First-principles data

## reaction MoO2(acac)2* → MoO2(CH3C(O)CHC(CH2)O)(acac)* + H* on Mo(321) precovered with 7.8 H per nm², 1.67 nm² cell, acac: acetylacetonate
RPBE//rev-vdW-DF2 results
remark: the barrier may be far too high, as the path may not begin at the reactant's lowest pose; further bonds break past the saddle
activation energy (Ea) relative to the adsorbed reactant state: 0.92 eV
Ea,app (from the gas-phase reactant): -1.47 eV

## elementary step SiHBr3* + * → SiHBr2* + Br* on Mo5Si3(110) with Si termination
r²SCAN+rVV10//rev-vdW-DF2 results
remark: the same calculation in rev-vdW-DF2 missed its lab check
activation energy (Ea) relative to the adsorbed reactant state: 0.42 eV
Ea,app (from the gas-phase reactant): -0.11 eV

## reaction Ir(C2H4)2(Cp)* → Ir(C2H4)(Cp)* + C2H4* on Ir(100)
RPBE//rev-vdW-DF2 results
activation energy (Ea) relative to the adsorbed reactant state: 1.37 eV
Ea,app (from the gas-phase reactant): 1.46 eV

## cyclo[C(CH3)(SiI)CHCHCHCH]* → cyclo[C(CH3)(Si)CHCHCHCH]* + I* on the Si-terminated ZrSi2(021) surface (axes c < a < b)
RPBE//rev-vdW-DF2 results
remark: the top lies below the separated reactants or products
activation energy (Ea) relative to the adsorbed reactant state: -0.04 eV

## reaction SiN(C(CH3)(NCH(CH3)2))(CH(CH3)2)* → iPr-amd* + Si* on Ni/Si-terminated NiSi(010) (axes b < a < c), iPr-amd: N,N'-diisopropylacetamidinate
rev-vdW-DF2 results
remark: this method missed its lab check; the surface itself rearranges
activation energy (Ea) relative to the adsorbed reactant state: 0.52 eV

## reaction AlH3(N(CH3)3)* → AlH3* + N(CH3)3* on Al-terminated Al3Ti(110) precovered with 17.9 Ti per nm², surface cell area 1.4 nm²
RPBE//rev-vdW-DF2 results
remark: the program warned about an electronic state; an adsorbed state may be short-lived; it may split as it lands; the surface itself rearranges; further bonds break past the saddle
activation energy (Ea) relative to the adsorbed reactant state: 0.53 eV

## reaction CoCp(CO)2* → CoCp(CO)* + CO* on Si-terminated CoSi2(111) precovered with 8.1 Cl per nm², surface cell area 1.49 nm²
optB88-vdW//rev-vdW-DF2 results
remark: the same calculation in rev-vdW-DF2 missed its lab check on clean surfaces' barriers; the surface itself rearranges
activation energy (Ea) relative to the adsorbed reactant state: 1.44 eV
Ea,app (from the gas-phase reactant): 0.81 eV

## elementary step CH3CHCHC(CH3)O* + * → CH3CCHC(CH3)O* + H* on NiAl(100) with Al termination
rev-vdW-DF2 results
remark: this method missed its lab check
activation energy (Ea) relative to the adsorbed reactant state: 1.24 eV
Ea,app (from the gas-phase reactant): -2.12 eV